{"compound": "Cs4HgP2", "space_group": "R-3m", "method": "vdW-DF-cx", "remark": "without LO-TO splitting", "highest zone-center phonon frequency [cm-1]": 356}